DFT results

NaAlTe₂ (I4̄2d), in the AgAlTe₂ lattice; DFT-PBEsol; theoretical band gap E_g 2.61 eV
Mg₆Te₅Se (C2/m), -1.2% [010] uniaxial strain; DFT (r2SCAN); theoretical minimum direct band gap 1.143 eV
RbZnCrF₆ (P312); DFT (r2SCAN); formation energy -2.95 eV atom⁻¹
C₂H₂N₂O (Pnma), at a pressure of 1 GPa; GW (G₀W₀@HSE06); theoretical band gap E_g 7.70 eV
C₄H₁₀N₄O₂ (P2₁/c), +5.4% [010]/[001] shear strain; rVV10; energy difference ΔE with respect to the unstrained lattice 0.664 meV/atom; shear stress σ_s 0.487 GPa
CdHgSTe (P3m1); DFT (LDA); bulk modulus K 52 GPa
Fe2Pt (P-3m1); MEAM (force field); atomic volume 12.7 Å^3/atom
CuGeF4 (C2/c), at 9 GPa; DFT (r2SCAN); maximum atom-resolved spin moment 0.753 Bohr magnetons
Bi2Si3O9 (P63/m), +1.2% uniaxial strain along [1-100]; PET-OMAD-S (machine-learned potential); energy difference ΔE with respect to the unstrained lattice 0.693 meV/atom; uniaxial stress (tension positive) 1.336 GPa
AuCl3 (P21/c), +3% shear strain between [001] and [010]; OFR2; absorption edge at α = 10 μm⁻¹ 1.692 eV; optical reflectance for 589 nm light 27.79 %; 589 nm refractive index 2.408; k at 589 nm 1.313; 193 nm refractive index 1.792; k at 193 nm 0.316
CrMn₂Ir₃ (Amm2); DFT-PBEsol; near-Fermi-level density of states (DOS, window half-width ≈ 0.2 eV) 0.829 states/eV per atom
Ag₃AuC₄N₄S₄ (P1); DFT-PBEsol; hole effective mass m_h* harmonically averaged over directions 0.941 m_e
AgLi2IrH6 (P-3m1); SevenNet-0 (machine-learned potential); C44 5.24 GPa; Poisson's ratio (Voigt–Reuss–Hill average) 0.331
K₄NiPtSe₄ (Cm); GW (G₀W₀@r2SCAN); theoretical band gap E_g 1.74 eV
RuH₃ (Pm3̄m), in the FeH₃ lattice; DFT (r2SCAN); mean NN distance 1.840 Å; average nearest-neighbor distance at the 12-coordinate Ru site 1.840 Å
MoRu₃Ni₂ (Amm2), -1% [100] uniaxial strain; DFT-PBEsol; atomic volume 12.7 Å^3/atom
Fe₅Pt₂PdNi₂ (P4/mmm); MACE-MPA-0 (machine-learned potential) (remark: without LO-TO splitting); highest phonon wavenumber at q = 0 (without LO–TO splitting) 240 cm-1
LaPdCuLi (R3m); vdW-DF-cx; near-Fermi-level density of states (DOS, window half-width ≈ 0.2 eV) 0.497 states/eV per atom; average v_F 4.337 10⁵ m/s
Ga₄SiC₄ (P6₃mc), under biaxial strain of +1.5% in the (0001) plane, other dimensions fixed; DFT-PBEsol; theoretical minimum direct band gap 1.621 eV
AuAg₂Sn₃ (P6₃/mmc); DFT-PBEsol; formation energy -0.09 eV atom⁻¹
hanawaltite (Hg₇O₃Cl₂), -1% (001) biaxial strain; DSH+SOC; theoretical minimum direct band gap 2.235 eV
Cr₂CdC (R3m); DFT (r2SCAN); C12 90.89 GPa; C13 55.07 GPa; C33 247.2 GPa; C44 49.23 GPa; maximum atom-resolved spin moment 1.777 Bohr magnetons; Poisson's ratio (Voigt–Reuss–Hill average) 0.277
Hg₅Mg₂Te₇ (R3̄m); DFT-PBEsol; atomic volume 26.9 Å^3/atom
zirconium germanate (P2₁/c); DFT (r2SCAN) (remark: doubtful: the result may have an error that comes from the set-up or the analysis); effective mass of electrons 0.80 m_e
Pd₅AuAgIn₅ (Cm), -0.5% (100) biaxial strain; PET-OMAD-S (machine-learned potential); energy difference ΔE with respect to the unstrained lattice 0.559 meV/atom; mean in-plane stress (negative in compression) -0.892 GPa
Pb₃Sc₂O₆ (I4/mmm); hybrid DFT (HSE06); atomic volume 15.4 Å^3/atom
Tl2VSCl5 (I4mm); DD-RSH-CAM; theoretical minimum direct band gap 3.077 eV
Ac₂CrAlO₆ (P4/mmm); DFT-PBEsol (remark: not the ground state); C33 365.3 GPa; C44 126.4 GPa; maximum atom-resolved spin moment 2.386 Bohr magnetons; Poisson's ratio (Voigt–Reuss–Hill average) 0.242; isotropic aggregate V_P 6.376 km/s; transverse acoustic velocity v_T in polycrystalline form 3.720 km/s
SnPt₃S₃Se₅ (Pm), +1% (001) biaxial strain; MS0; theoretical minimum direct band gap 0.898 eV
Hf₂ZrGeO₈ (P4̄2m); DFT (r2SCAN); density 8.439 g/cm³; mean NN distance 1.952 Å; lattice parameter along the a axis 5.029 Å; unit cell dimension c 5.048 Å; average nearest-neighbor distance at the 4-coordinate Ge site 1.786 Å
Fe5PtCoNi3 (P4mm), +0.8% biaxial strain in the (001) plane; MACE-MPA-0 (machine-learned potential); energy difference ΔE with respect to the unstrained lattice 0.706 meV/atom; mean in-plane stress (negative in compression) 1.144 GPa
Ti₂Se (P6₃/mmc); AM05; formation energy -0.76 eV atom⁻¹